Simulation summary

Task: estimate the RPBE//rev-vdW-DF2 result for the reaction Ir(cod)Cp(g) + 7/6 HCHO(g) → Ir(s) + 17/6 CpH(g) + 7/6 H2O(g) (cod: 1,5-cyclooctadiene) (remark: this method missed its lab check, putting depositions too far uphill).
Answer: ΔE_elec of reaction -0.53 eV, reaction Gibbs energy at 200 °C with all gaseous species at partial pressures of 1 bar -2.26 eV, reaction Gibbs energy at 300 °C with all gaseous species at partial pressures of 1 bar -2.59 eV and reaction Gibbs energy at 400 °C with all gaseous species at partial pressures of 1 bar -2.92 eV

Q: What does RPBE//rev-vdW-DF2 give for the deposition of TiSi2(s) from TiI4(g) and 4 SiH4(g), releasing 2 SiI2(g) and 8 H2(g) (remark: this method missed its lab check, putting depositions too far uphill)?
A: The ΔE_elec of reaction is 2.75 eV, the reaction Gibbs energy at 200 °C with all gaseous species at partial pressures of 1 bar is -0.34 eV, the reaction Gibbs energy at 300 °C with all gaseous species at partial pressures of 1 bar is -0.91 eV and the reaction Gibbs energy at 400 °C with all gaseous species at partial pressures of 1 bar is -1.51 eV.

Task: estimate the RPBE//rev-vdW-DF2 result for the reaction Rh(acac)(CO)2(g) + 27/4 O2(g) → Rh(s) + 7 CO2(g) + 7/2 H2O(g) (acac: acetylacetonate) (remark: this method missed its lab check, putting depositions too far uphill).
Answer: ΔE_elec of reaction -28.14 eV, reaction Gibbs energy at 200 °C with all gaseous species at partial pressures of 1 bar -29.50 eV, reaction Gibbs energy at 300 °C with all gaseous species at partial pressures of 1 bar -29.81 eV and reaction Gibbs energy at 400 °C with all gaseous species at partial pressures of 1 bar -30.11 eV

Q: What does rev-vdW-DF2 give for the reaction Ni(PF3)4(g) + Al(CH3)3(g) + 3/2 H2(g) → NiAl(s) + 4 PF3(g) + 3 CH4(g) (remark: this method missed its lab check, putting depositions too far uphill)?
A: The ΔE_elec of reaction is -1.42 eV, the reaction Gibbs energy at 200 °C with all gaseous species at partial pressures of 1 bar is -3.67 eV, the reaction Gibbs energy at 300 °C with all gaseous species at partial pressures of 1 bar is -4.13 eV and the reaction Gibbs energy at 400 °C with all gaseous species at partial pressures of 1 bar is -4.58 eV.